crystal & symmetry & theory & remark & formation enthalpy [eV atom⁻¹] & experiment \\
\hline
Rh2NiAg3 & C2/m & LDA & doubtful: it includes the strain energy of another functional's geometry & 0.3 & - \\
PdGaCl6 & P-1, triclinic & GAM & doubtful: it includes the strain energy of another functional's geometry & -0.6 & - \\
Fe2Ru9Au & P4/mmm & PET-OMat-S (machine-learned potential) & - & 0.2 & - \\
RbCuScF6 & P312 & SevenNet-l3i5 (machine-learned potential) & - & -2.9 & - \\
Cs3NaTe4 & Immm, orthorhombic & SCAN+rVV10 & doubtful: it includes the strain energy of another functional's geometry & -0.9 & - \\
CuZnGaSe3 & Cc, monoclinic & BEEF-vdW & doubtful: it includes the strain energy of another functional's geometry & -0.5 & - \\
Mg2SiO4 & I4/mmm, tetragonal & MACE-MPA-0 (machine-learned potential) & - & -2.6 & Mg2SiO4 (forsterite, Pnma): formation enthalpy -2174.4 kJ/mol (298 K, assessed for consistency with phase equilibria) \\
Cr2Co5Ni & I4/mmm, tetragonal & HSE06 & doubtful: it includes the strain energy of another functional's geometry & 0.2 & - \\
Hf2Mn & I4/mmm, tetragonal & r²SCAN & - & 0.1 & - \\
Sr2PtZn3Ga4 & P-4m2, tetragonal & r²SCAN & - & -0.5 & - \\
Co6NiSn2Si2 & P3m1, trigonal & HSE06 & doubtful: it includes the strain energy of another functional's geometry & -0.1 & - \\
Pt2PdMn3 & P3m1, trigonal & rMS-RPBEl & not the ground state; doubtful: it includes the strain energy of another functional's geometry & -0.1 & - \\